When Al(N(CH3)2)2(acac) adsorbed on Al-terminated Ni2Al3(10-11) (acac: acetylacetonate) is calculated with r²SCAN+rVV10//rev-vdW-DF2 (remark: the same calculation in rev-vdW-DF2 missed its lab check), the E_ad (negative = bound) is -3.85 eV and the ΔE_f (vs. Al(s), CH4(g), H2O(g), NH3(g), H2(g)) is 4.04 eV.
We ran r²SCAN on Ag replacing Si at the 90° Lomer dislocation in Si (Fd-3m) (Burgers vector 1/2⟨110⟩, line along ⟨110⟩, glide plane (001), core structure: 5/7 ring, one defect per 15.4 Å of line) (remark: this method missed its lab check; may be much too strong, as the cell's other dislocations add to the shear; the crystal between the cell's cores is strongly sheared) and found that its binding energy to the dislocation (positive = attractive) for a mid-gap Fermi level, charge state -1 at the core and 0 in the bulk is 1.34 eV, its E_b to the dislocation (q = 0, E_b > 0 attractive) is 1.16 eV and its E_b to the dislocation (q = -1, E_b > 0 attractive) is 1.50 eV.
We ran PBEsol on r²SCAN geometries on the In primary knock-on atom (PKA) in ordered In0.5Ga0.5As (CuAu-ordered ZB, knock-on atom with 4 As neighbours, 144-atom box at 0 K, near-[100] recoil (≈3° off), 56° off the nearest bond, undeflected path passing 1.9 Å from the As atom 4.5 Å ahead, single 18.8 eV recoil run) (remark: not checked against measurements) and found that its E_stored (relaxed defect configuration) is 4.45 eV.
When a (111)-oriented SrZrO3/BaZrO3 perovskite superlattice (2/2 cation-layer stacking, stress-free) is calculated with r²SCAN+rVV10 (remark: not checked against measurements), the formation energy relative to 0.5 perovskite SrZrO3 + 0.5 perovskite BaZrO3 is 56.0 meV per formula unit.